Simulation summary

Crystal; Case; Theory; Remark; Cl 2p3/2 BE shift (after adding the work function of the surface without adsorbates, reference: Cl attached to Ti in TiCl4 vapor) [eV]
pristine Pt(111); Cl atom (bonded to 3 Pt of the surface) of the adsorbed product of the step TiCl4 → TiCl3* + Cl*, coverage 0.94 per nm²; RPBE ΔSCF on r²SCAN+rVV10 geometries; "not checked against measurements; the program warned about the relaxation's electronic state; the product may have lower forms"; -1.88